Calculated properties

Q: What does HSE06-D3(BJ) on r2SCAN+rVV10 geometries give for a bilayer of α-In2Se3-type In2S3 (fourfold side down) on α-In2Se3-type In2S3 (fourfold side up) midway between AcBbA BcCaB and AcBbA CaAbC stacking (stacking sequence read from the bottom up, capital letters denote anions) (remark: not checked against measurements; a layer's own planes slip at some shifts, so it may keep its form only by symmetry; sensitive to the layer spacing, which this method didn't relax)?
A: The relative energy (AcBbA BcCaB stacking taken as zero) is 27.97 meV per unit cell.

Q: What does DFT (LDA) give for a bilayer of α-In2Se3 (fourfold side down) on α-In2Se3 (fourfold side up) midway between AcBbA BcCaB and AcBbA CaAbC stacking (stacking sequence read from the bottom up, capital letters denote anions) (remark: not checked against measurements; a layer's own planes slip at some shifts, so it may keep its form only by symmetry)?
A: The relative energy (AcBbA BcCaB stacking taken as zero) is 21.50 meV per unit cell and the vertical distance between the nearest atomic planes of adjacent layers is 3.046 Å.